Calculated properties

- rubidium hydrogen sulfide in R3m, neutral native rubidium interstitial, 36-atom supercell, referenced to the pure elements: optPBE-vdW (remark: doubtful: it includes the strain energy of another functional's geometry) formation energy 1.90 eV
- Ca2Cu2AsSb in P-6m2, neutral Cu vacancy (next to 3 As), 24-atom cell, from the pure elements: MACE-MPA-0 (machine-learned potential) formation energy 0.08 eV
- α-iron(II) molybdate in C2/m, neutral oxygen vacancy (site 4 of 5), 24-atom supercell, referenced to the pure elements: PBEsol formation energy 4.19 eV
- Fe₂Pd₇ in Fmmm, neutral hydrogen in an interstitial position, Fe-rich limit, 27-atom supercell: PBEsol formation energy -0.10 eV
- zinc diarsenide in I4₁22, neutral antisite zinc on the arsenic sublattice, Zn-rich limit, 24-atom supercell: PET-MAD-S 1.6 (machine-learned potential) formation energy 1.30 eV
- BaCaS₃Zn in Cmcm, neutral sulfur vacancy (5-fold site), 36-atom supercell, referenced to the pure elements: r2SCAN+D3(BJ)-ATM formation energy 3.80 eV
- AsNb₂P₂Ta in Imm2, neutral tantalum vacancy (next to 6 P), 48-atom supercell, referenced to the pure elements: HSE06 (remark: doubtful: it includes the strain energy of another functional's geometry) formation energy 5.17 eV
- Al₂GaN₆Sc₃ in P3̄m1, neutral antisite aluminum on the gallium sublattice, 48-atom supercell, referenced to the pure elements: r2SCAN formation energy -2.39 eV
- Cd₂HgMg₃Te₆ in P3m1, neutral mercury vacancy, 48-atom supercell, referenced to the pure elements: PET-MAD-S 1.6+D3(BJ) (machine-learned potential) formation energy 1.40 eV
- GeSn in Cm, neutral lithium in an interstitial position, Sn-rich limit, 36-atom supercell: LDA (remark: doubtful: it includes the strain energy of another functional's geometry) formation energy -0.55 eV
- AuGaTe₂ in I4̄2d, neutral gold vacancy, 32-atom supercell, referenced to the pure elements: r2SCAN+D3(BJ)-ATM formation energy -0.02 eV
- CrHO₂ in Cc, neutral hydrogen vacancy, 32-atom supercell, referenced to the pure elements: r2SCAN+rVV10 formation energy 1.66 eV
- HfK₂PbSe₄ in P2/m, neutral native selenium interstitial, 32-atom supercell, referenced to the pure elements: vdW-DF3-opt1 (remark: doubtful: it includes the strain energy of another functional's geometry) formation energy 0.55 eV
- AsAuSn in P1, neutral antisite arsenic on the gold sublattice, 36-atom supercell, referenced to the pure elements: PET-MAD-S 1.6 (machine-learned potential) formation energy 1.12 eV
- Ga2BP3 in P3m1, neutral B vacancy (site 2 of 2), 48-atom cell, from the pure elements: PBEsol (remark: doubtful) formation energy 1.60 eV
- C₂Ge₃Sn in P3m1, neutral carbon vacancy (next to 1 Ge and 3 Sn), 24-atom supercell, referenced to the pure elements: r2SCAN+D3(BJ) (remark: doubtful: it includes the strain energy of another functional's geometry) formation energy -0.36 eV